Simulation summary

TASK predicts that an O vacancy near the a-HfO2/monolayer-WS2 interface (at a depth of 5.2 Å in amorphous HfO2 from interface 1, 4-fold coordinated by Hf) (remark: one site in one model; shallow levels aren't counted; includes a wider rearrangement of the stack; a lower structure may be missing) has a q (stable for all EF in the 1L-WS2 gap) of 2 e.